Simulation summary

ordered GeTe$_{0.75}$S$_{0.25}$Se, 2D form
functional: DFT (PBE)
remark: doubtful: the cell and its end members may not have kept one structure
energy of mixing from GeSSe and GeTeSe as such sheets: 5.436 meV/atom